Simulation summary

vdW-DF2 run on O3 on an otherwise clean Au(111) surface, coverage 0.86 per nm², intact (remark: the real surface's reconstruction is left out) finished: shortest O-Au bond length between adsorbate and surface = 2.28 Å
RPBE//r2SCAN+rVV10 run on hydroxylated monoclinic HfO2(001), with 7.6 bridging OH per nm², reaction O-Zr(NMe2)3* + H2O → O-Zr(NMe2)2(OH)* + HNMe2 (co-reactant's ligand exchange; following O-H* + Zr(NMe2)4 → O-Zr(NMe2)3* + HNMe2; the grafted Zr is bonded to two O and one OH of the surface), 1.06 nm² cell (remark: r2SCAN+rVV10 missed its lab check on barriers; a higher saddle may lie on the way; a lower path may exist; the barrier may be largely the molecule's release from another site; the path ends above the lowest product, and the step's own rise may be far lower) finished: overall barrier for reaction and desorption, taken as the largest uphill energy difference from any earlier to any later state = 0.92 eV
r2SCAN+rVV10 run on a bilayer of GaSe-type Ga2SSe (Se-Ga-Ga-S from the bottom) on PtSe2 in AbC AbbA stacking, sites lettered from the bottom, anions in capitals, strained to a common lattice (remark: not checked against measurements) finished: valence-band maximum (VBM) energy referenced to the upper vacuum level, at a fraction 0.21 of the path from Γ to K = -5.815 eV, VBM weight on layer 1 from the bottom = 62 %, VBM weight on layer 2 from the bottom = 38 %, vacuum-aligned CBM (top-side vacuum, 0.48 of the way from Γ to M) = -4.385 eV, layer-projected weight of the conduction band minimum (CBM) on layer 1 from the bottom = 96 %, layer-projected weight of the conduction band minimum (CBM) on layer 2 from the bottom = 4 %
ωB97M-V/SMD//B3LYP-D4 run on the aqueous oxidation of the Si-Ge bond of Si(OH)3-Ge(GeH3)3 (a cluster model of SiGe) by HO2⁻, 3 further explicit waters, etchant at 1 mol/L, multistep oxidation (remark: this method missed its lab check; a structure keeps a stray imaginary mode; ωB97M-V's barriers for Ge and SiGe are far above those from measured etch rates) finished: gas-phase electronic component of the free-energy barrier at 25 °C = 32.6 kJ mol⁻¹, solvation contribution to the Gibbs free energy of activation (implicit solvent, 25 °C) = 0.0 kJ mol⁻¹, ZPE contribution to ΔG‡ at 25 °C = 0.4 kJ mol⁻¹, ΔH_therm contribution to ΔG‡(25 °C) = -2.5 kJ mol⁻¹, -TΔS term in the Gibbs free energy barrier at 25 °C = 4.0 kJ mol⁻¹
G0W0 from r2SCAN + r2SCAN relaxation energies run on ferroelectric LiTaO3 (R3c), Ni on Ta's site (remark: less sure for a partly filled d or f shell; the carriers may be the host's own; a charge may not be stable; the host's gap is unsure; not converged with the cell's size; not checked against measurements) finished: ε(2+/3+) − Ev = 0.88 eV
r2SCAN run on a-In–Ga–Zn–O with cation ratio In:Ga:Zn = 2:3:1, O atom (bonded to 1 In, 2 Ga and 1 Zn at 1.94 to 2.24 Å), defect-free, quenched sample 5 (remark: such values missed their lab check; a learned potential made the glass) finished: oxygen-17 quadrupolar coupling C_Q = -1.00 MHz, electric field gradient asymmetry parameter = 0.47
r2SCAN ΔSCF on HSE06 geometries run on amorphous Al2O3 film on amorphous In3GaZn2O8, O atom (bonded to 1 Ga at 1.85 Å, 1 Zn at 1.89 Å and 1 In at 2.19 Å; 3.6 Å from the defect's centre; 1.7 Å into the amorphous In3GaZn2O8 from the interface) at an In vacancy with added H (charge -2; 2.3 Å into the amorphous In3GaZn2O8 from the interface) in a stack (remark: atoms' shifts narrowly missed their lab check; one small model of the interface; includes a wider rearrangement of the stack; atoms move off their sites) finished: O 1s binding energy shift with respect to the same atom without the defect = -0.13 eV
LDA run on polar orthorhombic (Pca21) Hf0.5Zr0.5O2 with Ce on 12.5% of the cation sites, (001) film at 0% biaxial strain, one quasi-random Hf14Zr14Ce4O64 cell, uniform polarization reversal through the tetragonal structure (remark: the same calculation in r2SCAN+rVV10 missed its lab check; real films switch at far lower fields) finished: intrinsic Ec from the steepest slope of the path (forward) = 9.1 MV/cm, intrinsic coercive field from max. dE/dP along the path, backward switching = 8.3 MV/cm
HSE06 run on V_As defect in the vicinity of the interface between HfO2 and the In-terminated (001) surface of InAs, 1.9 Å into the InAs from interface 1, the upper cation-terminated (001) face of InAs against HfO2, at a site bonded to 4 In (remark: one site in one model; one charge is only metastable; includes a wider rearrangement of the stack; not converged with the cell's size; this method missed its lab check; includes rebonding) finished: 1D configuration coordinate offset ΔQ, charge states -1/-3 = 16.8 amu^½ Å
transition-state theory on rev-vdW-DF2//r2SCAN+rVV10 run on fluorinated rutile TiO2(110), with 5.2 terminal F and 5.2 bridging F per nm², etch step *TiF + HF(g) → *TiF-F + H (on 1 O) (HF splitting its H-F bond), 1.15 nm² cell (remark: not checked against measurements; sensitive to the slab's thickness; the surface is metastable, as it has a lower form) finished: log10 of the pseudo-first-order rate constant in s⁻¹ per free site, from the gas at 1 Torr and 25 °C = -13.3, log10 of the pseudo-first-order rate constant in s⁻¹ per free site, from the gas at 1 Torr and 250 °C = -6.7, log10 of the pseudo-first-order rate constant in s⁻¹ per free site, from the gas at 1 Torr and 600 °C = -3.1, log10 of the rate constant (s⁻¹) from the adsorbed state at 25 °C = -6.6, log10 of the rate constant (s⁻¹) from the adsorbed state at 250 °C = 1.1
transition-state theory on r2SCAN+rVV10 run on a single Fe adatom at a B step (with a triangular microfacet) of Ir(111) (remark: this method missed its lab check on barriers) finished: hopping rate per path along the step edge, at its foot, at 25 °C = 60 s⁻¹, hopping rate per path along the step edge, at its foot, at 100 °C = 8300 s⁻¹, hopping rate per path along the step edge, at its foot, at 250 °C = 2.3e+06 s⁻¹, hopping rate per path along the step edge, at its foot, at 400 °C = 5.2e+07 s⁻¹
LC-ωPBE-D3(BJ)/SMD//B3LYP-D4 with no outer waters run on the aqueous equilibrium [Co(H2O)6]²⁺ + C7H3NO4²⁻ ⇌ [Co(C7H3NO4)(H2O)3] + 3 H2O, ligand, in any protonation state: dipicolinate (remark: the same calculation in ωB97M-V/SMD missed its lab check; the method's mean absolute error on like measurements is 10.4 log units) finished: log₁₀ K_bind (25 °C) = 20.9
rev-vdW-DF2 run on adsorbed HCHO on Mo(110) with preadsorbed (CH3)3CN at 2.9 per nm², 1.75 nm² cell (remark: this method missed its lab check on clean surfaces) finished: Ead (negative = bound) = -2.16 eV
ωB97M-V/C-PCM//B3LYP-D4 run on aqueous-phase Si-C oxidation of SiF3-CH2SiH3 (cluster model of either SiC or SiCO) by HO2⁻, 3 further explicit waters, etchant at 1 mol/L, multistep oxidation (remark: this method missed its lab check; the change with temperature is unreliable; probably too high, as this functional overestimates saddles with a long O-O bond) finished: log10(k_Eyring/s⁻¹) per bond at 80 °C with 1 mol/L etchant = -6.4
PBE0-D3(BJ) on r2SCAN+rVV10 geometries run on InGaZnO4 (amorphous), reaction In-O + NH3 → In-NH2 + H-O of one molecule with one In-O bond, at one 2.09 Å bond picked for a low transition state, with the attacked In bonded to 5 O, and the leaving O to 1 Zn and 2 In at angles of 93° and 132° to the bond (remark: a learned potential made the glass; a higher saddle may lie on the way) finished: calculated Eg(Γ) at the transition state = 3.03 eV
RPBE//rev-vdW-DF2 run on the reaction Ru(Me-amd)2(CO)2* → Ru(CH3NC(CH3)NCH2)(Me-amd)(CO)2* + H* on Al-terminated RuAl(100) precovered with 13.6 H per nm², 1.61 nm² cell, Me-amd: N,N'-dimethylacetamidinate finished: transition-state energy relative to the adsorbed reactant = 1.42 eV, energy of the activated complex relative to the reactant in the gas phase = 0.51 eV
r2SCAN+rVV10 run on atomic N adsorbed on bare α-Al2O3(1-102), coverage 0.82 per nm² finished: slab deformation energy = 0.75 eV, adsorbate-slab interaction energy, excluding deformation energies = -1.59 eV, non-local van der Waals contribution to the adsorption energy = -0.09 eV, change in zero-point energy upon adsorption = 0.08 eV, highest-frequency harmonic mode of the adsorbate = 911 cm⁻¹
r2SCAN+rVV10 run on N-substituted o-ZrO2 (Pca2₁, polar) with N on 3.12% of anion sites and compensating vacancies on 1.56% of O sites, (111) film at -2% biaxial strain, Zr32O61N2 cell, uniform polarization reversal with the polar and spacer layers swapping roles (remark: this method missed its lab check; real films switch at far lower fields) finished: intrinsic Ec from the steepest slope of the path (forward) = 10.0 MV/cm, intrinsic coercive field from max. dE/dP along the path, backward switching = 4.9 MV/cm
RPBE//rev-vdW-DF2 run on reaction Hf(MeCp)2(NH)* → Hf(MeCp)2* + NH* on Hf/N-terminated HfN(100) (remark: this method puts whole depositions too far uphill; an adsorbate's ring lies on the surface, and has nearly left its metal) finished: ΔE_rxn (species adsorbed separately) = 1.11 eV
r2SCAN run on amorphous In-Zn mixed oxide with a molar In-to-Zn ratio of 2:1, In atom (bonded to 5 O; 2.74 Å from the defect) at an O vacancy (charge 0; the missing O was bonded to 3 In and 1 Zn; nearest metals Zn at 1.8 Å, In at 1.8 Å, In at 2.5 Å, In at 2.7 Å and Zn at 3.8 Å) (remark: not checked against measurements; a learned potential made the glass; with the core hole its sign may differ) finished: initial-state In 1s core-level binding energy shift relative to the In average in the defect-free film = 0.54 eV, change in the atom's initial-state In 1s binding energy on introducing the defect = 0.27 eV
DD-PBE0 on HSE06 geometries run on ZrHfO4 (#7), Hf-site W paired with a missing Zr atom, polar orthorhombic phase, Hf and Zr in alternate (001) planes, charge -3, spin 1/2, about C1 symmetry, nucleus: O with 1 W at 1.77 Å and 1 Zr at 2.20 Å, 1.77 Å from the atom with the most spin finished: isotropic part of the ¹⁷O hyperfine tensor = 1.84 MHz, anisotropic ¹⁷O hyperfine coupling constant b (A∥ = a + 2b) = -3.09 MHz, CQ(¹⁷O) = 1.32 MHz, Voronoi atomic spin population ρ = -0.014 electrons
RPBE on r2SCAN+rVV10 geometries run on one Nb atom on free-standing monolayer 1H-MoTe2 with one Te vacancy in the upper face (remark: not checked against measurements; the top is a crossing of two electronic states; assumes that the spin changes freely; leaving the opening costs more) finished: energy barrier for passing through the monolayer from its lowest-energy site = 3.96 eV
r2SCAN run on tetragonal AlTi (#123), L10 structure, under a constant hydrostatic tension of 2 GPa, in tension along [001], other stresses relaxed, stress and strain counted from the hydrostatic state (remark: past the first instability in r2SCAN) finished: strain perpendicular to both the pulling direction and [100] at 20% axial extension = -4.2 %, strain perpendicular to both the pulling direction and [100] at 22.5% axial extension = -4.5 %, strain perpendicular to both the pulling direction and [100] at 25% axial extension = -4.6 %, strain perpendicular to both the pulling direction and [100] at 27.5% axial extension = -4.8 %, strain perpendicular to both the pulling direction and [100] at 30% axial extension = -4.9 %, strain perpendicular to both the pulling direction and [100] at 32.5% axial extension = -5.0 %
r2SCAN run on TaP (I41md), free-standing 0.57 nm thick (001) film, 4 atomic layers, unlike faces with the top one Ta-terminated, with 9 Cl atoms/nm² adsorbed in an ordered layer on the top face, 300 K, current along the more conductive in-plane <100> axis (remark: not checked against measurements; for the clean film: magnetic here, unlike the bulk, perhaps spuriously; for the clean film: functionals differ widely on its moments) finished: ballistic conductance normalized to the clean-film value in the same crystallographic direction = 2.14